First-principles data

tetrataenite (FeNi), (110) surface plane, 5.2 Å thick film; PBEsol; average distance from each atom to its closest neighbor: 2.442 angstrom; film thickness (nucleus to nucleus): 3.457 angstrom; shortest nearest-neighbor distance: 2.431 angstrom
PtSnS₂Se₂ (No. 12), freestanding sheet, 2-layer-thick film; PBE+D3(BJ); average distance from each atom to its closest neighbor: 2.481 angstrom; thickness between the outermost atoms: 8.865 angstrom; average interlayer distance d: 5.708 angstrom